Calculated properties

BaCuF4 (space group I4/mcm) was studied in r²SCAN+rVV10, where its calculated density equals 4.76 g/cm3, its energy relative to competing phases equals 37 meV atom⁻¹ and its E_coh per atom equals 4.69 eV/atom. CaRh6As3Te (space group P-6m2) was studied in GGA-PBEsol, where its calculated density equals 9.53 g/cm3 and its electronic density of states at the Fermi level N(EF) equals 0.55 per eV per atom. Within r²SCAN, ZrPtGa (space group F-43m) is found to have a calculated density of 9.88 g/cm3, an E_coh per atom of 5.67 eV/atom and an electronic density of states at the Fermi level N(EF) of 1.106 per eV per atom. Within r²SCAN, Cs3NbO2(O2)2 (space group P1) is found to have a calculated density of 4.44 g/cm3 and an E_coh per atom of 4.41 eV/atom.